First-principles data

DFT (r2SCAN) run on cubic yttrium oxide, pair made of interstitial H and interstitial H, charge 0, C1 symmetry, local vibrational mode: the highest of 6, mainly a stretch of O-H (remark: the structure may be metastable in r2SCAN; the neighbours' giving way would lower it by roughly 3%) finished: ν_anh(0→1) of the uncoupled mode = 3199 cm-1, anharmonic first-overtone frequency = 6168 cm-1, anharmonic fundamental frequency with H replaced by D = 2373 cm-1, hydrogen-to-deuterium ratio of anharmonic vibrational wavenumbers = 1.348, relative anharmonic shift from the harmonic wavenumber = -6.3 %